Computed values

Q: What does DFT-r2SCAN give for undoped tetragonal HfO<sub>2</sub> (P42/nmc) with charge-uncompensated vacancies on 1.56% of O sites (epitaxially constrained to the polar phase's -2% biaxially strained (001) plane, in its own most stable orientation, Hf<sub>32</sub>O<sub>63</sub> cell) (remark: the same calculation in r2SCAN+rVV10 missed its lab check)?
A: The relative energy with respect to the ferroelectric Pca2_1 film is 72.0 meV per formula unit.

Q: What does r²SCAN-D4/SMD//B3LYP-D4 give for the reaction in water of the NH<sub>2</sub>O⁻ anion with the silicon nitride model compound SiF<sub>3</sub>-NHSiH<sub>3</sub> to break the Si–N bond (explicit solvation by 3 further H2O, 1 mol dm⁻³ etchant, by an associative mechanism) (remark: this method missed its lab check; in ωB97M-V/SMD it lies below a neighboring minimum, so is no barrier from that side)?
A: The free energy of the H-transfer transition state TS4 relative to the isolated reactants at 25 °C is -38.6 kJ mol⁻¹ and the ΔG‡ of TS5 measured from the separated reactants (H-transfer step, 25 °C) is -56.3 kJ mol⁻¹.

Task: estimate the DFT-r2SCAN result for a free-standing 0.44 nm thick (100) film of Ru2Si (Pnma) (10 atomic layers, both faces Ru-terminated and cut 0.18 Å above the next Si layer) (remark: not checked against measurements; magnetic here, unlike the bulk, perhaps spuriously).
Answer: energy per atom relative to the bulk crystal at 0 K (excess atoms referenced to diamond-structure Si) 0.744 eV atom⁻¹ and surface energy per nominal area at 0 K (excess atoms referenced to diamond-cubic Si) 2.01 J/m2

Q: What does r²SCAN+rVV10 give for a gain peak (mostly the Si-H stretch of SiH3 bonded to N; the higher in wavenumber of 2 such) in the infrared difference spectrum (after less before, reacting groups only, field normal to the surface, 20 cm-1 line width) of the step N-H* + SiH3(NiPr2) → N-SiH3* + HNiPr2 on (0001) surface of β-Si<sub>3</sub>N<sub>4</sub> bearing 6.0 NH<sub>2</sub> and 6.0 NH per square nanometer (lateral cell size 1.5 nm²) (remark: such values missed their lab check in r2SCAN+rVV10; the product may have lower forms)?
A: The vibrational frequency in the harmonic approximation is 2206 cm⁻¹.

Q: What does r²SCAN+rVV10 give for strontium-doped Hf<sub>0.5</sub>Zr<sub>0.5</sub>O<sub>2</sub>, monoclinic P21/c polymorph, 6.25% cation-site substitution, 3.12% of O sites vacant as compensation (stress-free, Hf<sub>15</sub>Zr<sub>15</sub>Sr<sub>2</sub>O<sub>62</sub> SQS supercell, one configuration) (remark: not checked against measurements)?
A: The smallest pseudocubic lattice constant is 5.113 angstrom, the middle pseudocubic lattice parameter is 5.244 angstrom and the pseudocubic long-axis length is 5.288 angstrom.

Task: estimate the detailed balance with unit sticking on r²SCAN+rVV10//rev-vdW-DF2 result for SiF<sub>4</sub> on (110)-oriented tetragonal MoSi<sub>2</sub> with a mixed Mo/Si terminating layer (remark: the same calculation in rev-vdW-DF2 missed its lab check on binding energies).
Answer: log₁₀ of the desorption rate coefficient in s⁻¹ at 200 °C 11.4, log₁₀ of the desorption rate coefficient in s⁻¹ at 300 °C 11.9 and log₁₀ of the desorption rate coefficient in s⁻¹ at 400 °C 12.2

Task: estimate the transition-state theory on r²SCAN+rVV10 result for the reaction Ta(NtBu)(NMe2)3 → Ta(NtBu)(NMe2)2* + NMe2* (Ta(NtBu)(NMe2)3 = (tert-butylimido)tris(dimethylamido)tantalum) at a full inhibitor layer of (dimethylamino)trimethylsilane (bound by SiMe3(NMe2) → SiC5H14N* + ½ H2; 1.9 per nm²) on clean Ru(0001) surface (1.57 nm² supercell, gas pressure 10 Pa) (remark: not checked against measurements; from a constrained structure, not a true saddle; the inhibitors move aside, over an unknown barrier; with estimated vibrations).
Answer: log10 of the forward prefactor in s⁻¹ at 250 °C, with the adsorbed state as the initial state 9.3 and lg(k/s⁻¹) for the reaction starting from the adsorbed state, 250 °C -7.9

Q: What does ωB97M-V/C-PCM//B3LYP-D4 give for Si–O bond cleavage in Si(OH)<sub>3</sub>-OSiH<sub>3</sub> (SiO<sub>2</sub> cluster model) by two HF molecules in aqueous solution (with 3 extra water molecules treated explicitly, 1 mol L⁻¹ preassembled etchant, via an associative pathway) (remark: this method missed its lab check)?
A: The ΔG‡(25 °C, largest rise from reactants or any earlier minimum) is 66.3 kJ mol⁻¹ and the log₁₀(k<sub>TST</sub>/s⁻¹) per bond (25 °C, [preassociated etchant] = 1 M) is 1.2.

Task: estimate the LAK on r²SCAN geometries result for an In atom (bonded to 6 O; 3.19 Å from the defect) at interstitial H (charge -1; as H on metal; nearest metals Ga at 1.6 Å, Zn at 1.8 Å, Zn at 2.5 Å, Ga at 2.6 Å and Zn at 2.7 Å) in amorphous InGaZnO4 (cooled at 3 K/ps) (remark: such values missed their lab check, which had only other elements; a learned potential made the glass; usually not the lowest form at this charge).
Answer: C_Q(¹¹⁵In) 299 MHz

Q: What does rev-vdW-DF2 give for GeCl4 adsorbed on bare C54-TiSi2(001) (coverage 0.64 per nm², reacted: split into Ge (on Si) and 4 × Cl (on Ti), 4 Ge-Cl bonds opened) (remark: the thin slab distorts; the surface is metastable, as it has a lower form)?
A: The d<sub>min</sub>(Cl_ads-Ti_surf) is 2.26 angstrom.

Q: What does DFT-r2SCAN give for Hf<sub>0.5</sub>Zr<sub>0.5</sub>O<sub>2</sub> in the tetragonal P42/nmc phase with 12.5% scandium and 12.5% niobium substitution on the cation sublattice (stress-free, Hf<sub>12</sub>Zr<sub>12</sub>Sc<sub>4</sub>Nb<sub>4</sub>O<sub>64</sub> SQS supercell, one configuration) (remark: not checked against measurements)?
A: The ε<sub>∞</sub> (mean) is 5.00.

Q: What does ωB97M-V//ωB97X-D3(BJ) give for the gas-phase dissociation SiMe2(OEt) → SiMe(OEt) + CH3 (remark: not checked against measurements)?
A: The bond cleavage energy at 0 K is 2.08 eV.

Task: estimate the RPBE//rev-vdW-DF2 result for the reaction Ni(CH2CHCH)* → Ni* + CH2CHCH* on Al/Ni-terminated NiAl(110) precovered with 6.4 Al(CH3) per nm² (simulation cell of 0.94 nm² in the surface plane) (remark: this method puts whole depositions too far uphill; the layer rearranges into a higher form than its reference, and a lower one may exist; an adsorbed state may be short-lived).
Answer: reaction energy relative to isolated adsorbed species, without coadsorbate interactions 0.01 eV

Q: What does transition-state theory on rev-vdW-DF2//r²SCAN+rVV10 give for the etch step (*Si)3SiF + NH3(g) → (*Si)3Si(NH2) + HF(g) (NH3 replacing F) on F-terminated Si(111) (one F per surface Si atom) (periodic slab with a lateral area of 1.15 nm²) (remark: r2SCAN+rVV10 missed its lab check on barriers; the products lie above the transition state)?
A: The decadic logarithm of the barrier-crossing frequency per vacant site in s⁻¹ from the gas at 1 Torr and 25 °C is -0.2, the decadic logarithm of the barrier-crossing frequency per vacant site in s⁻¹ from the gas at 1 Torr and 250 °C is 0.5, the decadic logarithm of the barrier-crossing frequency per vacant site in s⁻¹ from the gas at 1 Torr and 600 °C is 1.0, the decadic logarithm of the barrier-crossing rate constant in s⁻¹ from the adsorbed state at 25 °C is 5.7, the decadic logarithm of the barrier-crossing rate constant in s⁻¹ from the adsorbed state at 250 °C is 8.5 and the decadic logarithm of the barrier-crossing rate constant in s⁻¹ from the adsorbed state at 600 °C is 10.1.

Q: What does PBEsol on r²SCAN geometries give for the O primary knock-on atom (PKA) in HfO<sub>2</sub> (monoclinic baddeleyite structure, axes a < b < c, β = 99°, bonded to 4 Hf, 192-atom cell at 0 K, kicked along [-1 0.34 0.28], 20° from pointing at a bonded neighbour, on a line that passes 0.7 Å from the Hf atom 2.0 Å ahead, one trajectory after a recoil of 29.7 eV) (remark: not checked against measurements; the pseudopotentials are a few % off in the closest collision)?
A: The trajectory's peak potential energy above that of the defect-free crystal is 21.10 eV.

Task: estimate the r²SCAN + a wind-force scattering model result for the exchange of a solute Nb atom with a neighboring Ag vacancy in Ag (Fm-3m, no. 225) (jump vector (0, 0.5, 0.5) in fractional coordinates, jump length 2.9 Å) (remark: this method missed its lab check; not relaxed in its magnetic state).
Answer: K (= Z*<sub>w</sub>·ρ, j ∥ jump direction, negative along the electron flow) -727 uOhm cm

Task: estimate the RPBE on r²SCAN geometries result for the complex stacking fault (CSF) on (111) in Cu<sub>3</sub>Pd (Pm-3m, no. 221) (fault vector 1/6[11-2]) (remark: the same calculation in r2SCAN missed its lab check).
Answer: fault energy per unit area 96.4 mJ/m²

Q: What does r²SCAN+rVV10 give for the etch step (*Si)2(*SiH)GeH + Cl2(g) → (*Si)2GeHCl + *SiHCl (Cl2 breaking the Ge-Si dimer bond) on Si0.5Ge0.5(100)-(2×1), with one H on each dimer atom (at a site where one Ge atom starts bonded to H at 1.54, Si at 2.40, Si at 2.41, Si at 2.44 Å, 1.22 nm² cell) (remark: one random arrangement of the alloy)?
A: The length of the newly formed Ge-Cl bond in the product is 2.18 angstrom and the length of the newly formed Si-Cl bond in the product is 2.06 angstrom.

Q: What does DFT-r2SCAN give for a substitutional Hf impurity (Hf<sub>Cu</sub>) in Cu (remark: the same calculation in PBEsol missed its lab check)?
A: The relaxation volume ΔV<sub>rel</sub> is 10.8 Å3, the formation energy sensitivity to equibiaxial tensile strain in the (111) plane, ∂E<sub>form</sub>/∂ε is -141 meV/% and the strain derivative of the defect formation energy under uniaxial tension along [100] is -19 meV/%.

Q: What does DFT-r2SCAN give for an In atom (bonded to 6 O; 3.66 Å from the defect) at an O vacancy (charge 0; the missing O was bonded to 1 In and 3 Zn; nearest metals Zn at 1.7 Å, Zn at 1.8 Å, In at 2.0 Å, Zn at 2.4 Å and In at 3.3 Å) in a-InZnO (In:Zn = 1:3) (remark: such values missed their lab check, which had only other elements; a learned potential made the glass)?
A: The C_Q(¹¹⁵In) is 53 MHz and the asymmetry parameter of the nuclear quadrupole interaction is 0.87.

Q: What does r²SCAN+rVV10//rev-vdW-DF2 give for the reaction (MeCp)* + O* → cyclo[C(CH2)CHCHCHCH]* + OH* on Ir(211) (remark: the same calculation in rev-vdW-DF2 missed its lab check)?
A: The energy barrier measured from the isolated adsorbed reactants is 1.45 eV.

Q: What does PBEsol on r²SCAN geometries give for tantalum vacancy defect in the amorphous phase of Ta<sub>50</sub>N<sub>32</sub>O<sub>18</sub> (site-averaged) (remark: not checked against measurements; a learned potential made the glass; sites were chosen for an easy hop of the host's atom)?
A: The formation energy referenced to bulk Ta is 0.86 eV.

Q: What does optB88-vdW//r²SCAN+rVV10 give for an inhibitor layer of (dimethylamino)dimethyl(octyl)silane (bound by SiMe2(nOct)(NMe2) → SiC12H28N* + ½ H2) on clean Mo(110) surface (lateral cell area: 1.54 nm²) (remark: r2SCAN+rVV10 missed its lab check on layers' densities and losses)?
A: The maximum coverage before sites run out or added molecules gain over 1.7 eV less than the first is 2.6 molecules per nm².

Task: estimate the PBEsol (partly with r²SCAN force constants) + T-matrix and Boltzmann transport result for the O interstitial (O<sub>i</sub>) in AlN (q = +1, S = 1/2, no electron-phonon scattering, defect density 1e20 cm⁻³, orientational average) (remark: the same calculation in r2SCAN missed its lab check on dopants that give free carriers; the defect's scattering is probably a little low; leaves out scattering by the defect's spin or reorientation).
Answer: relative decrease in lattice thermal conductivity κ<sub>L</sub> at room temperature 50 % and Δ(1/κ) at room temperature 3.2 m K/kW

Task: estimate the B2GP-PLYP-D3(BJ)//ωB97X-D3(BJ) result for the gas-phase dissociative electron attachment e⁻ + AlMe3(OMe2) → AlMe2(OMe2) + CH3⁻ (remark: not checked against measurements).
Answer: thermochemical threshold at 0 K 3.67 eV

Q: What does HSE06 on r²SCAN geometries give for a Ga atom (neighbours O at 1.83, 1.83, 1.92 and 2.02 Å; nearest metal Zn at 2.89 Å; 2.49 Å from the defect) at an O vacancy (charge +2; the missing O was bonded to 1 In and 3 Ga; nearest metals Ga at 2.2 Å, In at 2.3 Å, Ga at 2.5 Å, Ga at 2.6 Å and Ga at 3.0 Å) in amorphous In-Ga-Zn-O (In:Ga:Zn = 1:3:2) (remark: such values missed their lab check; a learned potential made the glass; the sign means little, as η is near 1)?
A: The gallium-71 quadrupolar coupling C_Q is 32.3 MHz and the asymmetry parameter of the nuclear quadrupole interaction is 0.95.

Q: What does RPBE//rev-vdW-DF2 give for the reaction H2* → 2 H* on Si-terminated TaSi2(10-12) (remark: not checked against measurements)?
A: The reaction energy relative to isolated adsorbed species, without coadsorbate interactions is -0.44 eV.

Q: What does RPBE on rescaled rev-vdW-DF2 geometries give for one N atom in Rh(111) (substitutional site, top surface layer) (N displaced from the lattice site after relaxation) (remark: the same calculation in rev-vdW-DF2 missed its lab check on pure metals; metastable, as the impurity lies lower away from the site)?
A: The N-on-Rh defect formation energy E<sub>f</sub> (chemical potentials: gas-phase NH<sub>3</sub> − 3/2 H<sub>2</sub> for N, elemental solid for Rh) is 2.23 eV and the impurity segregation energy, E(this site) − E(same site type 4.3 Å deep) is -1.65 eV.

Q: What does PBE0-D3(BJ)//ωB97X-D3(BJ) give for the gas-phase dissociative ionization e⁻ + SH(OMe) → SH + OCH3⁺ (rearranged) + 2 e⁻ (remark: not checked against measurements)?
A: The thermochemical threshold at 0 K is 9.76 eV.

Task: estimate the LAK on r²SCAN geometries result for an O atom (bonded to 3 Ga; 2.57 Å from the defect) at an O vacancy (charge 0; the missing O was bonded to 4 Ga; nearest metals Ga at 1.8 Å, Ga at 2.1 Å, Ga at 2.3 Å, Ga at 2.3 Å and Ga at 3.2 Å) in a-InGaO (In:Ga = 1:2) (remark: such values missed their lab check; a learned potential made the glass).
Answer: nuclear quadrupole coupling constant C_Q of ¹⁷O 5.89 MHz

Task: estimate the HSE06 ΔSCF on r²SCAN+rVV10 geometries result for a surface O atom (bonded to 2 H and 2 Al; donating an H bond to Cl, donating 2 H bonds to O; level with the adsorbate-free surface's top heavy atom) beside reacted HCl (split into Cl (with no bond to the surface) and H (on O)) on hydroxylated α-Al<sub>2</sub>O<sub>3</sub>(0001) surface with 15.3 bridging OH groups per nm² (surface coverage 0.73 nm⁻²) (remark: its lab check passed, but had no case like this; other products may be lower).
Answer: E<sub>B</sub>(O 1s) (adsorbate-free surface E<sub>vac</sub> = 0, calibrated to one experimental line) 537.29 eV and O 1s BE shift from the substrate signal 3.13 eV

Task: estimate the DD-RSH-CAM result for a Sb substitutional on Zr (Sb<sub>Zr</sub>) in ordered Hf<sub>0.5</sub>Zr<sub>0.5</sub>O<sub>2</sub> (P-1, no. 2) (chemically ordered alloy) (remark: this method missed its lab check).
Answer: (-/+) thermodynamic transition level above the valence band edge 3.92 eV and (-/+) thermodynamic transition level below the conduction band edge 2.59 eV